[optB88-vdW//rev-vdW-DF2] surface reaction CHCHCHCCHCH_ads → CHCHCCHCHC_ads + H_ads on single-crystal Rh(100) (remark: not checked against measurements): ΔrE for separately adsorbed species = -0.05 eV